Task: estimate the HISS result for the (0 1 0) surface of GdSi (gadolinium monosilicide) (space group Pnma) (thickness t = 3.8 Å).
Answer: electron affinity 2.87 eV

Q: What does r2SCAN give for Sr2OsRhO6 (space group R-3)?
A: The formation energy is -1.99 eV/atom.